First-principles data

The beryllium-indium pair (Be<sub>i</sub>–In<sub>Ga</sub>) in GaN (in its lowest form at each charge) was studied in HSE (remark: not checked against measurements), where its lowest principal value of the elastic dipole (positive if it expands the crystal) (charge +2, Fermi level at the valence band top) equals 16.8 eV, its middle principal value of the elastic dipole (positive if it expands the crystal) (charge +2, Fermi level at the valence band top) equals 17.6 eV and its highest principal value of the elastic dipole (positive if it expands the crystal) (charge +2, Fermi level at the valence band top) equals 18.2 eV.
The vacancy-zinc pair (Va<sub>O</sub>–Zn<sub>Al</sub>) in alpha-Al<sub>2</sub>O<sub>3</sub> (space group R-3c, rhombohedral) (in its lowest form at each charge) was studied in r²SCAN (remark: not checked against measurements), where its lowest principal value of the elastic dipole (positive if it expands the crystal) (charge -1, Fermi level at the valence band top) equals -0.3 eV, its middle principal value of the elastic dipole (positive if it expands the crystal) (charge -1, Fermi level at the valence band top) equals 3.8 eV and its highest principal value of the elastic dipole (positive if it expands the crystal) (charge -1, Fermi level at the valence band top) equals 9.8 eV.
Al on Si's site next to P on Si's site in HfSiO4 (space group I41/amd) (in its lowest form at each charge) was studied in r²SCAN (remark: not checked against measurements), where its lowest principal value of the elastic dipole (positive if it expands the crystal) (charge 0) equals 3.5 eV, its middle principal value of the elastic dipole (positive if it expands the crystal) (charge 0) equals 3.6 eV and its highest principal value of the elastic dipole (positive if it expands the crystal) (charge 0) equals 6.1 eV.
Within r²SCAN, B on Be's site next to F on O's site in wurtzite BeO (space group P63mc) (in its lowest form at each charge) (remark: not checked against measurements) is found to have a lowest principal value of the elastic dipole (positive if it expands the crystal) (charge +1, Fermi level at the valence band top) of -1.7 eV, a middle principal value of the elastic dipole (positive if it expands the crystal) (charge +1, Fermi level at the valence band top) of 2.2 eV and a highest principal value of the elastic dipole (positive if it expands the crystal) (charge +1, Fermi level at the valence band top) of 12.3 eV.
Within r²SCAN, Bi on Si's site next to Ga on Si's site in diamond cubic Si (space group Fd-3m) (in its lowest form at each charge) is found to have a lowest principal value of the elastic dipole (positive if it expands the crystal) (charge 0) of 10.6 eV, a middle principal value of the elastic dipole (positive if it expands the crystal) (charge 0) of 10.9 eV and a highest principal value of the elastic dipole (positive if it expands the crystal) (charge 0) of 10.9 eV.
Within DD-r2SCAN, the sulfur-oxygen pair (S<sub>N</sub>–O<sub>N</sub>) in AlN (in its lowest form at each charge) (remark: not checked against measurements) is found to have a lowest principal value of the elastic dipole (positive if it expands the crystal) (charge 0) of 17.4 eV, a middle principal value of the elastic dipole (positive if it expands the crystal) (charge 0) of 19.7 eV and a highest principal value of the elastic dipole (positive if it expands the crystal) (charge 0) of 31.8 eV.
Within r²SCAN, the hydrogen-titanium pair (H<sub>i</sub>–Ti<sub>Si</sub>) in 4H-SiC (space group P6<sub>3</sub>mc, hexagonal) (in its lowest form at each charge) (remark: not checked against measurements) is found to have a lowest principal value of the elastic dipole (positive if it expands the crystal) (charge +1, Fermi level at the valence band top) of 6.1 eV, a middle principal value of the elastic dipole (positive if it expands the crystal) (charge +1, Fermi level at the valence band top) of 17.4 eV and a highest principal value of the elastic dipole (positive if it expands the crystal) (charge +1, Fermi level at the valence band top) of 17.8 eV.
The sulfur-carbon pair (S<sub>N</sub>–C<sub>B</sub>) in c-BN (in its lowest form at each charge) was studied in DD-r2SCAN (remark: the pair may not be bound; not checked against measurements), where its lowest principal value of the elastic dipole (positive if it expands the crystal) (charge +2, Fermi level at the valence band top) equals 21.2 eV, its middle principal value of the elastic dipole (positive if it expands the crystal) (charge +2, Fermi level at the valence band top) equals 21.5 eV and its highest principal value of the elastic dipole (positive if it expands the crystal) (charge +2, Fermi level at the valence band top) equals 21.5 eV.